Compound	Space group	Functional	Magnetization M [μB/atom]
BiInOF₄	No. 14	r2SCAN+rVV10	0.0